DFT results

HSE06 on r2SCAN geometries run on InGaZnO4 in the amorphous state, O atom (bonded to 1 In, 1 Ga and 2 Zn; 3.16 Å from the defect) at an O vacancy holding one H (charge +1; as H on metal; the missing O was bonded to 1 In and 2 Zn; nearest metals Zn at 2.0 Å, In at 2.1 Å, Zn at 2.3 Å, Ga at 2.8 Å and Ga at 3.0 Å) (remark: such values missed their lab check; a learned potential made the glass) finished: ¹⁷O C_Q = -2.54 MHz
r2SCAN run on Ga2O3 in the amorphous state, O atom (bonded to 3 Ga at 1.84 to 1.96 Å), quenched structure 4, no defects (remark: such values missed their lab check; a learned potential made the glass) finished: ¹⁷O C_Q = 5.76 MHz, electric field gradient asymmetry parameter = 0.46
r2SCAN run on a-InGaZnO (In:Ga:Zn = 1:3:2), O atom (bonded to 2 In and 2 Zn at 1.91 to 2.18 Å), quenched structure 4, no defects (remark: such values missed their lab check; a learned potential made the glass) finished: ¹⁷O C_Q = 3.47 MHz, electric field gradient asymmetry parameter = 0.49